WPt (space group Pmma) by DFT (r2SCAN) -> longest distance from Pt to its first shell of neighbours 2.840 Å
Mn2PtPd (space group Pmmm), uniaxial strain ∥ [100]: +3.6% by DFT (PBEsol) -> longest distance from Pt to its first shell of neighbours 2.855 Å, mean transverse strain -0.919 %
Pt8GeSi7 (space group Pm), +3% biaxial strain in the (100) plane by DFT (PBEsol) -> longest distance from Pt to its first shell of neighbours 3.086 Å, strain normal to the (100) plane -2.733 %
ordered PtGe0.5Si0.5 (space group Pmc21), biaxial ε∥ = -0.75%, (001) plane by DFT (PBE) -> longest distance from Pt to its first shell of neighbours 3.006 Å, strain normal to the (001) plane 0.821 %
MnP-type platinum monosilicide, biaxial ε∥ = -3.6%, (001) plane by DFT (r2SCAN) -> longest distance from Pt to its first shell of neighbours 2.942 Å, strain normal to the (001) plane 3.689 %
WPtNi (space group Imm2) by DFT (PBEsol) -> longest distance from Pt to its first shell of neighbours 2.714 Å
FePd2Pt (space group Pmmm), +0.8% uniaxial strain along [010] by DFT (PBEsol) -> longest distance from Pt to its first shell of neighbours 2.738 Å, mean transverse strain -0.307 %
Pt3NiSi4 (space group Pm), biaxial ε∥ = +2%, (010) plane by DFT (PBE) -> longest distance from Pt to its first shell of neighbours 2.962 Å, strain normal to the (010) plane -2.337 %
HfPtS4 (space group P2/m), -1.5% uniaxial strain along [001] by PBE+D3(BJ) -> longest distance from Pt to its first shell of neighbours 2.436 Å, mean transverse strain 0.331 %
Ru2Co4NiPt (space group P2/m), biaxial ε∥ = +1.5%, (010) plane by DFT (PBE) -> longest distance from Pt to its first shell of neighbours 2.722 Å, strain normal to the (010) plane -0.975 %
Cs2Pt3S2Se2 (space group Fmm2), biaxial ε∥ = -2%, (001) plane by DFT (PBEsol) -> longest distance from Pt to its first shell of neighbours 2.466 Å, strain normal to the (001) plane 2.494 %
FePtNi2 (space group Pmma), biaxial ε∥ = -1.5%, (100) plane by DFT (PBEsol) -> longest distance from Pt to its first shell of neighbours 2.651 Å, strain normal to the (100) plane 1.238 %
PtNi3SiGe3 (space group Pm), -2.4% biaxial strain in the (001) plane by DFT (PBEsol) -> longest distance from Pt to its first shell of neighbours 2.836 Å, strain normal to the (001) plane 2.974 %
Fe2CoPtNi4 (space group Pmm2), uniaxial strain ∥ [010]: +3% by DFT (PBEsol) -> longest distance from Pt to its first shell of neighbours 2.590 Å, mean transverse strain -0.978 %
Ru7Pt3 (space group Amm2) by DFT (PBEsol) -> longest distance from Pt to its first shell of neighbours 2.790 Å
Fe2Pt3Ni3 (space group C2/m), +1% biaxial strain in the (001) plane by DFT (PBE) -> longest distance from Pt to its first shell of neighbours 2.789 Å, strain normal to the (001) plane -0.777 %
PtPdSi2 (space group Pmc21), -2% biaxial strain in the (001) plane by DFT (PBE) -> longest distance from Pt to its first shell of neighbours 2.970 Å, strain normal to the (001) plane 2.206 %
Pt2Pd2GeSi3 (space group Pm), uniaxial strain ∥ [100]: -1.2% by DFT (r2SCAN) -> longest distance from Pt to its first shell of neighbours 3.012 Å, mean transverse strain 0.407 %
PtNiSi2 (space group Pmn21), biaxial ε∥ = -2%, (001) plane by DFT (PBE) -> longest distance from Pt to its first shell of neighbours 2.857 Å, strain normal to the (001) plane 2.057 %
Pt2PdNiSi4 (space group Pm), at p = 10 GPa by DFT (PBE) -> longest distance from Pt to its first shell of neighbours 2.841 Å, change in volume -5.138 %
IrPtO4 (space group Pmmm), -1% biaxial strain in the (001) plane by DFT (PBE) -> longest distance from Pt to its first shell of neighbours 2.020 Å, strain normal to the (001) plane 0.577 %
MnFePtNi (space group Pmmm), biaxial ε∥ = -1.6%, (001) plane by DFT (PBEsol) -> longest distance from Pt to its first shell of neighbours 2.596 Å, strain normal to the (001) plane 1.571 %
FeRhPtAl (space group Pmmm), uniaxial strain ∥ [010]: +1% by DFT (PBEsol) -> longest distance from Pt to its first shell of neighbours 2.837 Å, mean transverse strain -0.368 %
PtCu4 (space group Immm) by DFT (PBEsol) -> longest distance from Pt to its first shell of neighbours 2.664 Å
RuPtNi2Ge4 (space group Pm), biaxial ε∥ = +0.75%, (010) plane by DFT (LDA) -> longest distance from Pt to its first shell of neighbours 2.933 Å, strain normal to the (010) plane -1.141 %
Ti3PtSi4 (space group Pm), +3% biaxial strain in the (001) plane by DFT (PBEsol) (remark: doubtful) -> longest distance from Pt to its first shell of neighbours 2.734 Å
Fe2Co3Pt (space group Cmmm), uniaxial strain ∥ [001]: -3% by DFT (PBEsol) -> longest distance from Pt to its first shell of neighbours 2.888 Å, mean transverse strain 1.170 %
ordered PtS0.5Se1.5 (space group P21/m), uniaxial strain ∥ [001]: -1% by PBE+D3(BJ) -> longest distance from Pt to its first shell of neighbours 2.524 Å, mean transverse strain 0.413 %
Fe4PtNi3 (space group Cmmm), uniaxial strain ∥ [010]: -1% by DFT (PBE) -> longest distance from Pt to its first shell of neighbours 2.591 Å, mean transverse strain 0.338 %
ordered PtSn0.5Si0.5 (space group Pmn21) by DFT (r2SCAN) -> longest distance from Pt to its first shell of neighbours 2.987 Å
Ru5Pt3 (space group Pmm2), uniaxial strain ∥ [100]: -2% by DFT (PBE) -> longest distance from Pt to its first shell of neighbours 2.881 Å, mean transverse strain 0.566 %
IrPt7Si8 (space group Pm), -1.5% biaxial strain in the (100) plane by DFT (r2SCAN) -> longest distance from Pt to its first shell of neighbours 2.907 Å, strain normal to the (100) plane 1.394 %